{"compound": "the aqueous cleavage of the In-O bond of InCl2(H2O)-OIn(OH)2(H2O) (a cluster model of In2O3) by H3PO4", "system": "3 further explicit waters, etchant at 1 mol/L, a path on which the metal first binds the new group", "method": "ωB97M-V/SMD//B3LYP-D4", "remark": "this method missed its lab check; the change with temperature is unreliable; the metal has fewer neighbors than in many solids, so may react far more easily than its film; the metal may hold too few waters; ωB97M-V's barriers on metals are below measured ones; forms with a further bridge, which can be much lower, were left out", "ΔG‡ at 80 °C (maximum rise in G from the reactants or any prior minimum) [kJ/mol]": 37.3, "log10 of the Eyring rate constant per bond (s⁻¹) at 80 °C and 1 M etchant": 7.3, "ΔG‡ at 160 °C (maximum rise in G from the reactants or any prior minimum) [kJ/mol]": 39.2, "log10 of the Eyring rate constant per bond (s⁻¹) at 160 °C and 1 M etchant": 8.2}